At the BEEF-vdW level, orthorhombic La4Pt2Cu5Ag intermetallic (Fmm2) (remark: doubtful: the cell and its end members may not have kept one structure) shows an excess enthalpy over a mechanical mixture of Pmm2 La2PtCu3 and Pmm2 La2PtAg3 of 2.954 meV atom⁻¹.